Ti<sub>3</sub>SnO (space group Cmcm); r²SCAN; calculated density 6.24 g/cc; E<sub>hull</sub> (compound itself excluded from the hull) 59 meV per atom; cohesive energy (E<sub>coh</sub>) 5.34 eV atom⁻¹; Fermi-level density of states 0.69 per eV per atom
Nb2RuIrAu2 (space group P2/m); GGA-PBEsol; calculated density 15.09 g/cc; E<sub>hull</sub> (compound itself excluded from the hull) 127 meV per atom; Fermi-level density of states 0.74 per eV per atom
Y2AlSi2 (space group Immm); r²SCAN; calculated density 4.26 g/cc; E<sub>hull</sub> (compound itself excluded from the hull) -6 meV per atom; cohesive energy (E<sub>coh</sub>) 5.01 eV atom⁻¹; Fermi-level density of states 0.46 per eV per atom
WIr<sub>8</sub>Tl (space group Cmcm); r²SCAN; calculated density 19.95 g/cc; E<sub>hull</sub> (compound itself excluded from the hull) 57 meV per atom; cohesive energy (E<sub>coh</sub>) 6.80 eV atom⁻¹; Fermi-level density of states 0.63 per eV per atom
LiAl<sub>7</sub>As<sub>6</sub>Se<sub>2</sub> (space group Pmc2<sub>1</sub>); r²SCAN+rVV10; calculated density 3.66 g/cc; E<sub>hull</sub> (compound itself excluded from the hull) 8 meV per atom; cohesive energy (E<sub>coh</sub>) 3.98 eV atom⁻¹
AuVO<sub>3</sub> (space group Imma); r²SCAN; calculated density 5.86 g/cc; E<sub>hull</sub> (compound itself excluded from the hull) 82 meV per atom; cohesive energy (E<sub>coh</sub>) 5.00 eV atom⁻¹
3R-NbS<sub>2</sub> (space group R3m); r²SCAN+rVV10; calculated density 4.41 g/cc; E<sub>hull</sub> (compound itself excluded from the hull) -2 meV per atom; cohesive energy (E<sub>coh</sub>) 5.51 eV atom⁻¹; vs measured: density = 4.4 g/cm³ (rhombohedral, 298 K); NbS2 (phase not stated): cohesive energy = 5.68 eV per atom
NaPd<sub>2</sub> (space group P6<sub>3</sub>/mmc); r²SCAN; calculated density 7.34 g/cc; cohesive energy (E<sub>coh</sub>) 3.24 eV atom⁻¹; Fermi-level density of states 0.758 per eV per atom
Ni<sub>2</sub>GaSn (space group P2<sub>1</sub>); r²SCAN+rVV10; calculated density 9.12 g/cc; E<sub>hull</sub> (compound itself excluded from the hull) 144 meV per atom; cohesive energy (E<sub>coh</sub>) 4.27 eV atom⁻¹; Fermi-level density of states 0.43 per eV per atom
LaYN<sub>2</sub> (space group P4/nmm); r²SCAN+rVV10; calculated density 6.39 g/cc; E<sub>hull</sub> (compound itself excluded from the hull) 56 meV per atom; cohesive energy (E<sub>coh</sub>) 6.30 eV atom⁻¹
Ti<sub>24</sub>O<sub>47</sub>(O<sub>2</sub>) (space group Amm2); r²SCAN; calculated density 4.25 g/cc; E<sub>hull</sub> (compound itself excluded from the hull) 42 meV per atom; cohesive energy (E<sub>coh</sub>) 6.69 eV atom⁻¹
α-MoO<sub>3</sub> (space group Pnma), no spin; r²SCAN+rVV10; calculated density 4.83 g/cc; cohesive energy (E<sub>coh</sub>) 5.71 eV atom⁻¹; vs measured: MoO3 (orthorhombic, Pnma): density = 4.71 g/cm³, cohesive energy = 2136 kJ/mol (atomization energy at 0 K)
RbScHf<sub>3</sub>N<sub>5</sub> (space group R3m); r²SCAN; calculated density 9.24 g/cc; E<sub>hull</sub> (compound itself excluded from the hull) 22 meV per atom; cohesive energy (E<sub>coh</sub>) 6.54 eV atom⁻¹; Fermi-level density of states 0.11 per eV per atom
Sn<sub>4</sub>B<sub>2</sub>O<sub>11</sub> (space group P2); r²SCAN; calculated density 5.73 g/cc; E<sub>hull</sub> (compound itself excluded from the hull) 68 meV per atom; cohesive energy (E<sub>coh</sub>) 5.33 eV atom⁻¹
As<sub>2</sub>Te<sub>3</sub> (space group P-31c); r²SCAN+rVV10; calculated density 6.02 g/cc; E<sub>hull</sub> (compound itself excluded from the hull) 28 meV per atom; cohesive energy (E<sub>coh</sub>) 2.71 eV atom⁻¹; vs measured: As2Te3 (C2/m): density = 6 g/cm³ (300 K), cohesive energy = 2.64 eV per atom (heats of formation)
Ba<sub>31</sub>CaTi<sub>7</sub>SiN<sub>32</sub> (space group P1); r²SCANh; calculated density 5.63 g/cc
Rh<sub>2</sub>O<sub>3</sub> (space group Ia-3); r²SCAN; calculated density 7.73 g/cc; E<sub>hull</sub> (compound itself excluded from the hull) 139 meV per atom; cohesive energy (E<sub>coh</sub>) 4.64 eV atom⁻¹; vs measured: Rh2O3 (phase not stated): density = 8.2 g/cm³ (hexagonal)
YCuTe<sub>2</sub> (space group P3m1); r²SCAN+rVV10; calculated density 6.09 g/cc; E<sub>hull</sub> (compound itself excluded from the hull) 30 meV per atom; cohesive energy (E<sub>coh</sub>) 4.40 eV atom⁻¹
ZrTe<sub>2</sub> (space group P-3m1); r²SCAN; calculated density 5.98 g/cc; E<sub>hull</sub> (compound itself excluded from the hull) 113 meV per atom; cohesive energy (E<sub>coh</sub>) 4.36 eV atom⁻¹; Fermi-level density of states 0.02 per eV per atom
Mn4Ir5Pd3 (space group P4mm); r²SCAN; calculated density 14.56 g/cc; E<sub>hull</sub> (compound itself excluded from the hull) 53 meV per atom; cohesive energy (E<sub>coh</sub>) 5.38 eV atom⁻¹; Fermi-level density of states 0.72 per eV per atom
Rb<sub>2</sub>Si<sub>4</sub>O<sub>9</sub> (space group P6<sub>3</sub>/m); r²SCAN; calculated density 3.77 g/cc; E<sub>hull</sub> (compound itself excluded from the hull) 7 meV per atom; cohesive energy (E<sub>coh</sub>) 5.88 eV atom⁻¹; vs measured: Rb2Si4O9 (amorphous): density = 2.862 g/cm³
Mg2AsBr (space group R-3m); r²SCAN; calculated density 3.70 g/cc; cohesive energy (E<sub>coh</sub>) 2.94 eV atom⁻¹
MnCo (space group P4/mmm); r²SCAN; calculated density 7.76 g/cc; E<sub>hull</sub> (compound itself excluded from the hull) 46 meV per atom; cohesive energy (E<sub>coh</sub>) 4.12 eV atom⁻¹; Fermi-level density of states 0.48 per eV per atom
HgGa<sub>2</sub>SnP<sub>4</sub> (space group I-4); r²SCAN+rVV10; calculated density 5.40 g/cc; E<sub>hull</sub> (compound itself excluded from the hull) 36 meV per atom; cohesive energy (E<sub>coh</sub>) 3.30 eV atom⁻¹